Compound  Space group  Case  Functional  Remark  Isotropic ¹³⁹La hyperfine coupling a [MHz]  Axial ¹³⁹La hyperfine coupling b (A∥ = a + 2b) [MHz]
hexagonal La2O3  P-3m1  N on O's site next to N on O's site, charge +3, spin 1/2, on the O site with 4 La at a mean 2.39 Å and the O site with 4 La at a mean 2.39 Å, about Ci symmetry, nucleus: La with 6 O at 2.35 to 3.04 Å and 2 N at 2.58 to 2.61 Å, 2.58 Å from the atom with the most spin, mean of 2 alike  DFT-HSE06  the isotropic part lacks core polarization  -42.5  8.66